| Crystal | Functional | Minimum interband spacing to the next-higher band over near-edge electron states [eV] | Lightest principal electron mass [m_0] | Electron effective mass in the heaviest direction [m_0] | abs(Ec↑ − Ec↓) [eV] | Interband spacing to the next-higher band at the electron band edge [eV] | Smallest energy separation to the next band among states near the valence band maximum [eV] |
|---|---|---|---|---|---|---|---|
| beta-NaFeO2-type LiGaSe2 | r²SCAN+rVV10 | 0.43 | 0.27 | 0.37 | 0.00 | 0.55 | 0.03 |